First-principles data

[r2SCAN] AlNi6La2 [No. 164]: colour parameter L* = 80, a* = -1, b* coordinate in CIELAB colour space = 7, C* (CIELAB color) = 7
[r2SCAN] AuNbTa2 [No. 123]: colour parameter L* = 79, a* = 4, b* coordinate in CIELAB colour space = 1, C* (CIELAB color) = 4
[r2SCAN] K2Au [I4/mcm]: colour parameter L* = 59, a* = 11, b* coordinate in CIELAB colour space = 19, C* (CIELAB color) = 22
[r2SCAN] Ba2ScPt7As3 [I-4m2]: colour parameter L* = 74, a* = 7, b* coordinate in CIELAB colour space = 2, C* (CIELAB color) = 7
[r2SCAN] AuRh2Mg3 [No. 65]: colour parameter L* = 82, a* = 0.00, b* coordinate in CIELAB colour space = 7, C* (CIELAB color) = 7
[r2SCAN] Pd3Cu2Sn [Cmmm]: colour parameter L* = 81, a* = -1, b* coordinate in CIELAB colour space = 7, C* (CIELAB color) = 7
[r2SCAN] SrNi3Ga2 [P6/mmm]: colour parameter L* = 79, a* = 5, b* coordinate in CIELAB colour space = 22, C* (CIELAB color) = 22
[r2SCAN] In2Mg2Ba [No. 129]: colour parameter L* = 76, a* = 2, b* coordinate in CIELAB colour space = -5, C* (CIELAB color) = 5
[r2SCAN] Sn2InAg5 [No. 139]: colour parameter L* = 88, a* = 2, b* coordinate in CIELAB colour space = -3, C* (CIELAB color) = 4
[r2SCAN] La2Mg4PtAu [Amm2]: colour parameter L* = 83, a* = 0.00, b* coordinate in CIELAB colour space = 2, C* (CIELAB color) = 2
[r2SCAN] AgBaSi [No. 71]: colour parameter L* = 75, a* = 2, b* coordinate in CIELAB colour space = 10, C* (CIELAB color) = 10
[r2SCAN] Sn2Rh3Mg2 [No. 160]: colour parameter L* = 79, a* = 1, b* coordinate in CIELAB colour space = 11, C* (CIELAB color) = 11
[r2SCAN] BiPd3 [No. 51]: colour parameter L* = 82, a* = 0.00, b* coordinate in CIELAB colour space = 5, C* (CIELAB color) = 5
[r2SCAN] SnPd5 [No. 12]: colour parameter L* = 83, a* = 0.00, b* coordinate in CIELAB colour space = 4, C* (CIELAB color) = 5
[r2SCAN] RhMn2Ta3 [No. 123]: colour parameter L* = 79, a* = 0.00, b* coordinate in CIELAB colour space = 0.00, C* (CIELAB color) = 0.00
[r2SCAN] Ga4Cu2Sr3 [No. 12]: colour parameter L* = 79, a* = -1, b* coordinate in CIELAB colour space = 3, C* (CIELAB color) = 3
[r2SCAN] Sr2Pd5Cu2Sb [P4/mbm]: colour parameter L* = 79, a* = 0.00, b* coordinate in CIELAB colour space = 3, C* (CIELAB color) = 3
[r2SCAN] CuRhNiSc [No. 47]: colour parameter L* = 82, a* = -3, b* coordinate in CIELAB colour space = -1, C* (CIELAB color) = 3
[r2SCAN] Al4Pt3PdLa2 [No. 115]: colour parameter L* = 79, a* = 1, b* coordinate in CIELAB colour space = 7, C* (CIELAB color) = 7
[r2SCAN] Ir3La4 [No. 12]: colour parameter L* = 72, a* = -1, b* coordinate in CIELAB colour space = 0.00, C* (CIELAB color) = 1
[r2SCAN] SrY2Sn9 [P4/mmm]: colour parameter L* = 90, a* = 0.00, b* coordinate in CIELAB colour space = 3, C* (CIELAB color) = 3
[r2SCAN] SnVRh2 [No. 139]: colour parameter L* = 75, a* = 2, b* coordinate in CIELAB colour space = -4, C* (CIELAB color) = 4
[r2SCAN] Co2Ta3Hf [No. 42]: colour parameter L* = 81, a* = 2, b* coordinate in CIELAB colour space = 3, C* (CIELAB color) = 3
[r2SCAN] Mg2Ir3Sn [Cmmm]: colour parameter L* = 76, a* = 1, b* coordinate in CIELAB colour space = 3, C* (CIELAB color) = 3